Crystal; Symmetry; Case; Theory; Remark; Result
Hf2InC MAX phase; -; single silicon impurity atom; r2SCAN; "it replaces In; with a chemical potential of -0.94 eV for the replaced atom"; heat of solution from its element -0.55 eV
Eu3InO; Pm-3m, cubic; dilute N incorporated on the O sublattice; r²SCAN+rVV10; with a chemical potential of -6.32 eV for the replaced atom; heat of solution from its element -2.82 eV
fluorite-type NiSi2; -; single zirconium impurity atom; r2SCAN; "it replaces Si; with a chemical potential of -0.1 eV for the replaced atom"; heat of solution from its element 0.06 eV
Ni2Ta9S6; P-62m, hexagonal; dilute B incorporated on the S sublattice; r2SCAN; with a chemical potential of -2.06 eV for the replaced atom; heat of solution from its element 0.28 eV
body-centered tetragonal In; -; single sulfur impurity atom; r2SCAN; it replaces In; "heat of solution from its element -0.09 eV; heat of solution at saturation 1.32 eV; change of volume -1.4 Å³ per solute atom"
Ti4Ge3Si; P21/m; dilute Sb solute; r2SCAN; "it replaces Ge; with a chemical potential of 0.0 eV for the replaced atom"; heat of solution from its element 1.21 eV
face-centered cubic Ag; -; single gallium impurity atom; r2SCAN; it replaces Ag; "heat of solution from its element 0.00 eV; heat of solution at saturation 0.07 eV; change of volume -1.4 Å³ per solute atom; strongest binding with a neighbouring vacancy 0.07 eV"
stannite-type Cu2ZnGeTe4; -; single gallium impurity atom; r²SCAN+rVV10; "it replaces Ge; with a chemical potential of -0.14 eV for the replaced atom"; heat of solution from its element -1.06 eV
alpha-WB; I4_1/amd, tetragonal; single silicon impurity atom; r2SCAN; "it replaces B; with a chemical potential of -0.72 eV for the replaced atom"; heat of solution from its element 1.63 eV
fcc Ir; Fm-3m, cubic; single chromium impurity atom; r2SCAN; it replaces Ir; "heat of solution from its element -0.88 eV; heat of solution at saturation 0.24 eV; change of volume -1.6 Å³ per solute atom; solute moment 2.3 μB"
Ta; Im-3m, cubic; single phosphorus impurity atom; r2SCAN; it replaces Ta; "heat of solution from its element -0.56 eV; heat of solution at saturation 2.11 eV; change of volume -6.0 Å³ per solute atom; strongest binding with a neighbouring vacancy 0.75 eV"
HfTi3N4; Pm-3m, cubic; dilute O incorporated on the N sublattice; r2SCAN; with a chemical potential of -2.92 eV for the replaced atom; heat of solution from its element -4.79 eV